Calculated properties

We ran HSE06 on r2SCAN+rVV10 geometries on 2H-WSe2 (P63/mmc) with P on 2.08% of the Se sites (6.7×10²⁰ cm⁻³) (bulk layered crystal, periodic array of neutral dopants, at the undoped r2SCAN+rVV10 lattice, no spin-orbit coupling) (remark: this method missed its lab check) and found that its optical effective mass along c of the undoped host in the rigid-band approximation at the same hole concentration is 1.18 m_e and its optical effective mass perpendicular to the c axis of the undoped host in the rigid-band approximation at the same hole concentration is 0.664 m_e. When yttrium-doped R3m InGaZnO4 with a dopant concentration of 1.4×10²¹ cm⁻³ (11.1% of the zinc sites) (crystalline, Ga and Zn in distinct layers, ordered neutral dopants, lattice constants fixed at pristine r2SCAN values, SOC neglected) is calculated with LAK on r2SCAN geometries (remark: the same calculation in HSE06 missed its lab check), the m*_opt ∥ c (undoped host, rigid bands, same n) is 0.518 m_e and the conductivity effective mass perpendicular to c (pristine host, rigid-band model, same electron density) is 0.444 m_e. When heavily Mg-doped GaAlAs2 (P-4m2) with 3.12% substitution on the Al sublattice (3.4×10²⁰ cm⁻³) (ordered-alloy model without spin-orbit coupling, periodic arrangement of neutral dopant atoms, undoped bulk r2SCAN cell dimensions) is calculated with TASK on r2SCAN geometries (remark: the same calculation in HSE06 missed its lab check), the optical effective mass along c of the undoped host in the rigid-band approximation at the same hole concentration is 0.460 m_e and the optical effective mass perpendicular to the c axis of the undoped host in the rigid-band approximation at the same hole concentration is 0.466 m_e. When S-site-doped 2H-WS2 (P63/mmc) with an atomic ratio Sb/(S + Sb) of 1% (3.7×10²⁰ cm⁻³) (layered bulk crystal, periodic neutral dopants, pristine r2SCAN+rVV10 cell, no SOC) is calculated with TASK on r2SCAN+rVV10 geometries (remark: the same calculation in HSE06 missed its lab check), the optical effective mass along c of the undoped host in the rigid-band approximation at the same hole concentration is 0.768 m_e and the optical effective mass perpendicular to the c axis of the undoped host in the rigid-band approximation at the same hole concentration is 0.651 m_e.